DFT results

At the harmonic phonons (r2SCAN, with PBEsol+U's Born charges) level, orthorhombic CrVO4 [Cmcm] (element: Cr) shows a root-mean-square displacement of Cr along one axis at 0 K by r2SCAN of 0.0372 Å and a root-mean-square displacement of Cr along one axis at 298 K by r2SCAN of 0.062 Å.